Computed values

Calculations on Ta_Hf–Zr_Hf in m-hafnium(IV) oxide (charge -1, spin 1, about C1 symmetry, nucleus: Hf with 7 O at 2.06 to 2.25 Å, 3.39 Å from the atom with the most spin) with HSE06 (remark: hardly checked against measurements for such a metal; the isotropic part lacks core polarization) yield a smallest-magnitude principal value of the ¹⁷⁷Hf hyperfine tensor of 7.82 MHz, an intermediate-magnitude principal value of the ¹⁷⁷Hf hyperfine tensor of 8.33 MHz and a ¹⁷⁷Hf principal hyperfine coupling constant (largest in magnitude) of 8.50 MHz.